Q: What does r²SCAN give for metamunirite (sodium metavanadate)?
A: The magnetization M is 0.00 μB per atom.

Task: estimate the G0W0@r2SCAN result for Hf₃Zr₂N₄ (#12).
Answer: hot-electron lifetime at 2 eV (G0W0) 6.8 fs, G₀W₀ IMFP for 2 eV electrons 3.1 nm, G₀W₀ IMFP for 5 eV electrons 0.6 nm, τ_h at 2 eV (G₀W₀) 4.2 fs and hole IMFP at 2 eV (G0W0) 1.2 nm

Q: What does HSE06 give for Ba₃La₄O₉ (#146)?
A: The electronic part of the relative permittivity (ε_el) is 3.72, the frequency of the softest optical mode at the Brillouin-zone center is 42 cm^-1 and the highest Γ-point phonon frequency including LO–TO splitting is 601 cm^-1.

Q: What does r²SCAN give for the (010) surface of SrNi5As3 (Cmcm) (no spin)?
A: The specific surface energy is 1.23 J m⁻².

Q: What does r²SCAN give for the (010) facet of barium gallate (#11)?
A: The specific surface energy is 0.57 J m⁻².

Task: estimate the Boltzmann equation in r2SCAN result for GaSiO₃ (#162).
Answer: ratio of coherence conductivity κ_c to total lattice thermal conductivity κ_L at 300 K (BTE with the r2SCAN functional) 1.02 %, highest-to-lowest directional ratio of lattice thermal conductivity κ_l at 300 K obtained by solving the BTE with r2SCAN force constants 1.66, minimum over directions of the r2SCAN lattice thermal conductivity (LTC) at 300 K 30.0 W m⁻¹ K⁻¹, average relative linewidth ⟨Γ/ω⟩ at 300 K from the r2SCAN phonon Boltzmann equation 0.72 % and BTE-calculated mean phonon thermal conductivity κ_ph at 300 K using the r²SCAN functional 43.14 W m⁻¹ K⁻¹

Q: What does r2SCAN+D4 give for Sc₄SbTe₃ (#194)?
A: The average volume per atom is 25.4 A^3/atom.

Q: What does r2SCAN with the coupling to phonons give for Sc₅As₄S (#71)?
A: The r2SCAN electronic specific heat coefficient γ, including any spin-orbit correction is 5.61 mJ/(mol K²).